{"compound": "cubic SrTaO3", "method": "r2SCAN+SOC", "V/N [Å3/atom]": 13.1}